DFT results

Crystal & Case & Functional & Smallest manganese–carbon internuclear separation (central atom to ligand) [angstrom] & Maximum centre-to-ligand Mn–C distance [angstrom] & r(Mn-P) [angstrom] & C–Mn–C valence angle [degrees] & Angle subtended at Mn by C and the cyclopentadienyl ring centre [degrees] & θ(C–Mn–P) [degrees] \\
\hline
gaseous MnCp(CO)2(PF3)⁻ & doublet, anion of: dicarbonyl(cyclopentadienyl)(trifluorophosphine)manganese & ωB97X-D3(BJ) & 1.779 & 2.428 & 2.113 & 91 & 125 & 94 \\